Zn2InAl3O8 in Cm, -3% biaxial strain in the (010) plane | SevenNet-0 (machine-learned potential) | mean atomic volume 10.5 Å³ per atom
rhombohedral ordered Ge0.2Sn0.8 in R-3m, ε_[010] = +1.2%, uniaxial | PBEsol | mean atomic volume 32.6 Å³ per atom